Computed values

## ZrPt (space group Pm$\bar{3}$m)
r2SCAN results
density of states at the Fermi level: 0.94 per eV per atom

## La$_4$GaSe$_3$ (space group Pm$\bar{3}$m)
r2SCAN+rVV10 results
density of states at the Fermi level: 0.29 per eV per atom

## ZrV$_2$Te$_6$ (space group C2/m)
r2SCAN+rVV10 results
density of states at the Fermi level: 0.51 per eV per atom

## SrZn$_6$ (space group Pnma)
r2SCAN results
density of states at the Fermi level: 0.27 per eV per atom

## Ca$_2$Cu$_3$In (space group Fmmm)
r2SCAN results
density of states at the Fermi level: 0.58 per eV per atom

## Sc$_6$GeAs$_2$Se$_3$ (space group C2/m)
r2SCAN results
density of states at the Fermi level: 0.32 per eV per atom

## Sc$_2$Rh$_5$SnGe$_2$ (space group P4/mbm)
r2SCAN results
density of states at the Fermi level: 0.43 per eV per atom

## Hf$_3$NbAl$_2$ (space group P$\bar{3}$m1)
r2SCAN results
density of states at the Fermi level: 0.82 per eV per atom